DFT results

When a Ga atom (bonded to 5 O; 3.75 Å from the defect) at an O vacancy (charge +2; the missing O was bonded to 3 In; nearest metals In at 1.9 Å, In at 2.3 Å, In at 2.3 Å, Ga at 3.0 Å and Ga at 3.5 Å) in a-InGaZnO4 model prepared by cooling at 3 K/ps is calculated with HSE06 on r2SCAN geometries (remark: such values missed their lab check; a learned potential made the glass), the ⁷¹Ga quadrupolar coupling constant C_Q is 6.6 MHz.